Q: What does B3LYP give for La3YN4 (Pm-3m) (remark: doubtful: it includes the strain energy of another functional's geometry)?
A: The mixing enthalpy with respect to Fm$\bar{3}$m LaN and Fm$\bar{3}$m YN is 65.01 meV per atom.

Q: What does AM05 give for LaY3N4 (Pm-3m)?
A: The mixing enthalpy with respect to Fm$\bar{3}$m LaN and Fm$\bar{3}$m YN is 70.62 meV per atom.

Task: estimate the r²SCAN result for LaYN2 (P4/mmm).
Answer: mixing enthalpy with respect to Fm$\bar{3}$m LaN and Fm$\bar{3}$m YN 92.85 meV per atom